Computed values

Calculations on AlEt3 adsorbed on bare Cu(111) (coverage 1.14 × 10¹⁴ cm⁻², molecular state) with r2SCAN+rVV10 yield a net QTAIM charge of the adsorbate of 0.19 e and a ΔWF on adsorption of -0.65 eV. Calculations on CH2C(O)CHC(CH2)O on N-precovered Rh(111) (4.0 N/nm²) (surface cell area 1.01 nm²) with rev-vdW-DF2 yield a net atoms-in-molecules (AIM) charge of the adsorbate of -0.69 e, an adsorption-induced work function shift Δφ of -0.42 eV and a maximum harmonic vibrational wavenumber of the adsorbate of 3117 cm^-1. With rev-vdW-DF2, we obtain for Mo(OH)Cl4 on the (111) surface of molybdenum (remark: some starts fell apart, so it may be short-lived) a net atoms-in-molecules (AIM) charge of the adsorbate of -1.83 e, a ΔΦ upon adsorption (1 adsorbate per 1.2 nm²) of 0.57 eV and a maximum harmonic vibrational wavenumber of the adsorbate of 3595 cm^-1. With rev-vdW-DF2, we obtain for Ti(N(CH3)2)2 adsorbed on Si-terminated TiSi(210) (axes b < c < a) a net atoms-in-molecules (AIM) charge of the adsorbate of 0.11 e, a ΔΦ upon adsorption (1 adsorbate per 0.97 nm²) of -1.40 eV and a maximum harmonic vibrational wavenumber of the adsorbate of 2999 cm^-1. Calculations on CCHCHCHCO on the (0001) surface of cobalt with rev-vdW-DF2 yield a net atoms-in-molecules (AIM) charge of the adsorbate of -1.24 e, a ΔΦ upon adsorption (1 adsorbate per 0.85 nm²) of -0.59 eV and a maximum harmonic vibrational wavenumber of the adsorbate of 3077 cm^-1. Calculations on cyclo[CH(SiI2)CHCHCHCH] adsorbed on Si-terminated IrSi(011) (axes b < a < c) with rev-vdW-DF2 (remark: some starts fell apart, so it may be short-lived) yield a net atoms-in-molecules (AIM) charge of the adsorbate of -0.75 e, a ΔΦ upon adsorption (1 adsorbate per 1.57 nm²) of -0.39 eV and a maximum harmonic vibrational wavenumber of the adsorbate of 3099 cm^-1. With r2SCAN+rVV10, we obtain for HfCp(NMe2)3 adsorbed on fluorinated β-Ga2O3(010), with 2.9 terminal F and 8.7 bridging F per nm² (coverage 0.73 × 10¹⁴ cm⁻², molecular state) (remark: the surface is metastable, as it has a lower form) a net QTAIM charge of the adsorbate of 0.50 e and a ΔE_vac on adsorption of -1.79 eV. Calculations on RuO4/m-WO3(001) (clean surface) (coverage 0.92 × 10¹⁴ cm⁻², molecular state) with r2SCAN+rVV10 yield a net QTAIM charge of the adsorbate of 0.01 e and a ΔE_vac on adsorption of -0.42 eV.